First-principles data

At the GGA-PBEsol level, tetragonal YNi<sub>2</sub>B<sub>2</sub>C [I4/mmm] shows an atomic volume of 10.6 Å^3/atom.
At the HSE06 level, triclinic ordered Tl<sub>2</sub>S<sub>0.5</sub>Se<sub>0.5</sub> [P-1] (remark: doubtful: it relaxed to a cell whose proportions differ from the given one's by over 8%) shows an atomic volume of 34.2 Å^3/atom.
At the vdW-DF2 level, orthorhombic Pb<sub>4</sub>Si<sub>4</sub>Ge<sub>5</sub>C<sub>3</sub> [Imm2] (remark: doubtful: it relaxed to a cell whose proportions differ from the given one's by over 8%) shows an atomic volume of 25.0 Å^3/atom.
At the rVV10 level, monoclinic Bi<sub>2</sub>In<sub>2</sub>Sb<sub>2</sub>Te<sub>9</sub> [Cm] shows an atomic volume of 34.3 Å^3/atom.
According to PET-OMat-S (machine-learned potential), cubic K<sub>2</sub>MnI<sub>6</sub> [Fm-3m] has an atomic volume of 40.6 Å^3/atom.
At the GGA-PBEsol level, cubic Ti<sub>4</sub>FeRu<sub>3</sub>Al<sub>8</sub> [P-43m] shows an atomic volume of 14.0 Å^3/atom.
At the PET-OMat-S (machine-learned potential) level, Rh2O3 [Pbcn] shows an atomic volume of 10.4 Å^3/atom.
At the GGA-PBEsol level, Ta2Co3Al3 [P-4m2] shows an atomic volume of 13.4 Å^3/atom.
At the GGA-PBEsol level, LaAg2Al2 [P4/nmm] shows an atomic volume of 20.7 Å^3/atom.
At the SevenNet-0 (machine-learned potential) level, monoclinic Ni<sub>2</sub>MnFe [C2] shows an atomic volume of 11.1 Å^3/atom.
According to r²SCAN, monoclinic Ca<sub>3</sub>Y<sub>3</sub>P<sub>3</sub>Te<sub>2</sub>S [Cm] has an atomic volume of 26.1 Å^3/atom.
At the rev-vdW-DF2 level, monoclinic ordered BiSbS<sub>1.5</sub>Te<sub>1.5</sub> [Pm] shows an atomic volume of 29.9 Å^3/atom.
According to SevenNet-0 (machine-learned potential), monoclinic Na<sub>9</sub>Ag<sub>3</sub>Sb<sub>4</sub>O<sub>16</sub> [P2] has an atomic volume of 13.5 Å^3/atom.
According to GGA-PBEsol, tetragonal ordered YHf<sub>1.5</sub>Ti<sub>0.5</sub>Rh<sub>3</sub> [I4mm] has an atomic volume of 17.4 Å^3/atom.
According to HSE06, monoclinic Cs<sub>2</sub>Na<sub>2</sub>Tl<sub>2</sub>BiSb [Pm] has an atomic volume of 41.2 Å^3/atom.
At the GGA-PBEsol level, monoclinic AgCu<sub>2</sub>I<sub>4</sub> [C2] shows an atomic volume of 30.3 Å^3/atom.